Simulation summary

Compound & Symmetry & System & Functional & Remark & Result \\
\hline
NbH5 & I4/m & - & PBE+D3(BJ) & - & theoretical band-gap energy 0.00 eV \\
CaMn2Ni & C2/m, No. 12 & - & PBE & - & total magnetic moment per atom 0.00 μB per atom \\
AlN3ScY & P3m1, No. 156 & - & PET-OMAD-S (machine-learned potential) & - & cell volume per atom 11.2 A^3/atom \\
FeNa4O3 & Cc, No. 9 & spins alternating (001) planes & WC & - & theoretical E_g (direct) 1.264 eV \\
ordered Sn0.1Si0.4Ge0.5 & I-4, No. 82 & -0.8% uniaxial strain along [001] & r2SCAN & - & average strain perpendicular to the loading direction 0.216 % \\
AsIn3PSb & Imm2, No. 44 & - & LDA & doubtful & θ_D from the mean sound velocity 231.0 K \\
CaMoO6Ti & P312, No. 149 & - & PBE & doubtful: it includes the strain energy of another functional's geometry & E_f -2.63 eV per atom \\
tetragonal HfO2 & - & -2% biaxial strain in the (001) plane & PBEsol & - & elastic strain energy 17.79 meV atom⁻¹; mean in-plane normal stress in the tension-positive convention -13.16 GPa \\